With DFT-PBEsol, we obtain for Cu replacing Pd (CuPd) (next to 4 Co, 4 Pd and 4 Pt) in tetragonal MnCoPd3Pt3 (space group P-4m2) (8.33% Cu doping) a density of states within about 0.4 eV of the Fermi level of 1.130 states/eV per atom, a spin polarisation near the Fermi level of -27.36 %, a net spin moment of the cell of 29.64 μB and a largest spin moment on one atom of 3.718 μB.
Calculations on monoclinic Nb2W2S5Te2Se (space group Pm) with PBE+D3(BJ) (remark: doubtful: the average over energy may be far from the value at the Fermi level itself, and can even change the other way) yield a density of states within about 0.4 eV of the Fermi level of 0.370 states/eV per atom.
Calculations on CV2 (space group Pbcn) with DFT (LDA) yield a density of states within about 0.4 eV of the Fermi level of 0.614 states/eV per atom.
With DFT-PBEsol, we obtain for Ti6InAlC2 (space group P4/mmm) a density of states within about 0.4 eV of the Fermi level of 0.665 states/eV per atom.
Calculations on Bi replacing Ge (BiGe) (next to 2 Ge, 4 Ni and 2 Pd) in monoclinic PdNi3Ge2Si2 (space group Pm) (12.5% Bi doping) with DFT-PBE yield a density of states within about 0.4 eV of the Fermi level of 0.345 states/eV per atom.
With DFT-PBEsol, we obtain for As substituting for Si (next to 3 Pb and 1 Si) in PbSi3 (space group R3m) (8.33% As) a density of states within about 0.4 eV of the Fermi level of 0.234 states/eV per atom.
With DFT-PBE, we obtain for Si3C (space group P-4m2) a density of states within about 0.4 eV of the Fermi level of 0.131 states/eV per atom.
Calculations on tetragonal LuTiN2 (space group P4/mmm) with DFT-PBEsol yield a density of states within about 0.4 eV of the Fermi level of 0.301 states/eV per atom.